Hf2Ti2C3 in I4/mmm
functional: HSE06
remark: doubtful: it includes the strain energy of another functional's geometry
formation energy: -0.83 eV/atom